Simulation summary

amorphous GeS2, one NH3 molecule, at one cell's bottleneck, in a ring of 11 Ge and 11 S atoms, centred 2.4 Å from the nearest atom of the undisturbed glass, closest contact H to S 2.24 Å by rev-vdW-DF2 on r²SCAN+rVV10 geometries (remark: not checked against measurements; a learned potential made the glass; the barrier is only a lower bound for its path; a lower path may be missing) → permeation barrier (highest point on the lowest-barrier path through the glass, relative to the free gas) 0.40 eV, activation energy for diffusion, from the most stable site to the top of the easiest path through the glass 2.13 eV
MgSiO3 in non-crystalline form, one He atom, at one cell's bottleneck, in a ring of 1 Mg, 4 Si and 5 O atoms, centred 1.71 Å from the nearest atom of the undisturbed glass, closest contact He to O 2.12 Å by rev-vdW-DF2 on r²SCAN+rVV10 geometries (remark: not checked against measurements; a learned potential made the glass) → permeation barrier (highest point on the lowest-barrier path through the glass, relative to the free gas) 1.06 eV, activation energy for diffusion, from the most stable site to the top of the easiest path through the glass 1.00 eV
GeSe2 in non-crystalline form, one NH3 molecule, at the migration bottleneck of one glass model, centred 2.15 Å from the nearest atom before gas insertion, tightest contact 2.62 Å from guest H to host Se by r²SCAN+rVV10 (remark: not checked against measurements; a learned potential made the glass; one of the path's saddles is unconfirmed, so the barrier may be too low; a lower path may be missing) → permeation barrier (highest point on the lowest-barrier path through the glass, relative to the free gas) 0.25 eV, activation energy for diffusion, from the most stable site to the top of the easiest path through the glass 1.34 eV, zero-point energy (ZPE) correction to the energy barrier for permeation 0.06 eV
Y2Si2O7 in non-crystalline form, one H2 molecule, at one cell's bottleneck, in a ring of 3 Y, 2 Si and 5 O atoms, centred 1.8 Å from the nearest atom of the undisturbed glass, closest contact H to O 1.93 Å by PBE0-D3(BJ) on r²SCAN+rVV10 geometries (remark: not checked against measurements; a learned potential made the glass; bonds of the glass change) → permeation barrier (highest point on the lowest-barrier path through the glass, relative to the free gas) 1.31 eV, activation energy for diffusion, from the most stable site to the top of the easiest path through the glass 1.43 eV
As2Se3 in non-crystalline form, one N2 molecule, at the migration bottleneck of one glass model, centred 2.36 Å from the nearest atom before gas insertion, tightest contact 2.76 Å from guest N to host Se by r²SCAN+rVV10 (remark: not checked against measurements; a learned potential made the glass; one of the path's saddles is unconfirmed, so the barrier may be too low; a lower path may be missing) → permeation barrier (highest point on the lowest-barrier path through the glass, relative to the free gas) 1.04 eV, activation energy for diffusion, from the most stable site to the top of the easiest path through the glass 1.14 eV, zero-point energy (ZPE) correction to the energy barrier for permeation 0.04 eV
GeO2 in non-crystalline form, one Ar atom, at one cell's bottleneck, in a ring of 7 Ge and 7 O atoms, centred 2.36 Å from the nearest atom of the undisturbed glass, closest contact Ar to O 2.77 Å by r²SCAN+rVV10 (remark: not checked against measurements; a learned potential made the glass) → permeation barrier (highest point on the lowest-barrier path through the glass, relative to the free gas) 0.55 eV, activation energy for diffusion, from the most stable site to the top of the easiest path through the glass 0.79 eV, zero-point energy (ZPE) correction to the energy barrier for permeation 0.02 eV
La2Si2O7 in non-crystalline form, one triplet O2 molecule, at one cell's bottleneck, in a ring of 4 La and 4 O atoms, centred 1.38 Å from the nearest atom of the undisturbed glass, closest contact O to O 2.40 Å by rev-vdW-DF2 on r²SCAN+rVV10 geometries (remark: not checked against measurements; a learned potential made the glass; bonds of the glass change; the search can miss sites where the gas takes an electron or reacts) → permeation barrier (highest point on the lowest-barrier path through the glass, relative to the free gas) 1.76 eV, activation energy for diffusion, from the most stable site to the top of the easiest path through the glass 1.19 eV
Al2SiO5 in non-crystalline form, one Kr atom, at one cell's bottleneck, in a ring of 4 Al, 2 Si and 6 O atoms, centred 1.93 Å from the nearest atom of the undisturbed glass, closest contact Kr to O 2.62 Å by r²SCAN+rVV10 (remark: not checked against measurements; a learned potential made the glass; bonds of the glass change; one of the path's saddles is unconfirmed, so the barrier may be too low) → permeation barrier (highest point on the lowest-barrier path through the glass, relative to the free gas) 3.16 eV, activation energy for diffusion, from the most stable site to the top of the easiest path through the glass 2.64 eV, zero-point energy (ZPE) correction to the energy barrier for permeation 0.02 eV
TiSi2O6 in non-crystalline form, one N2 molecule, at one cell's bottleneck, in a ring of 1 Ti, 7 Si and 8 O atoms, centred 1.7 Å from the nearest atom of the undisturbed glass, closest contact N to O 2.64 Å by rev-vdW-DF2 on r²SCAN+rVV10 geometries (remark: not checked against measurements; a learned potential made the glass) → permeation barrier (highest point on the lowest-barrier path through the glass, relative to the free gas) 1.19 eV, activation energy for diffusion, from the most stable site to the top of the easiest path through the glass 1.55 eV